crystal	case	method	remark	result
Si dangling bond back-bonded to three Si atoms near the SiO2/Si(001) interface (model 3)	0.8 Å into the Si from interface 2, total charge 0, reaction: Si• + H2 → Si-H + H	HISS	one path at one site in one model; the end is hardly a minimum; the same calculation in HSE06 missed its lab check	energy of the final state with respect to the neutral dangling bond plus free H2 1.27 eV
Si dangling bond with two C back-bonds and one N back-bond near the nitridated SiO₂/4H-SiC(11-20) interface	0.6 Å into the 4H-SiC from interface 2, total charge 0, reaction: Si• + H2 → Si-H + H	RPBE	one path at one site in one model; the end was held apart, and is no minimum; the same calculation in HSE06 missed its lab check	energy of the final state with respect to the neutral dangling bond plus free H2 1.34 eV
a C dangling bond (backed by three Si) near the interface of Al2O3 on 4H-SiC(0001)	1.0 Å into the 4H-SiC from interface 2, the C face, (000-1), of 4H-SiC against Al2O3, total charge 0, reaction: among the atoms of C• + H2, a step that breaks C-H and Al-H and forms C-H, Al-H and Al-H	r2SCAN	one path at one site in one model; an end point may not be fully relaxed; the same calculation in HSE06 missed its lab check	energy of the final state with respect to the neutral dangling bond plus free H2 0.75 eV; energy of the separated products relative to the separated reactants 0.51 eV
near-interface N dangling bond with mixed back bonds (two Si, one Ga) for Si3N4 on polar-oriented Al0.25Ga0.75N	1.5 Å into the amorphous Si3N4 from interface 1, the metal face, (0001), of Al0.25Ga0.75N against Si3N4, total charge 0, reaction: N• + H2 → N-H + H	HISS	one path at one site in one model; the bonds that change differ from those named; the released atom ends up bonded, not free; not checked against measurements	energy of the final state with respect to the neutral dangling bond plus free H2 -1.67 eV; energy of the separated products relative to the separated reactants -0.56 eV
Si(001) surface covered with Si2N2O	Si dangling bond (backed by three Si, a centre of the Pb family) near the interface, 0.8 Å into the Si from interface 1, total charge 0, reaction: Si• + H2 → Si-H + H	r2SCAN	one path at one site in one model; the released atom ends up bonded, not free; an end point may not be fully relaxed; the products have a lower arrangement; the same calculation in HSE06 missed its lab check	energy of the final state with respect to the neutral dangling bond plus free H2 0.63 eV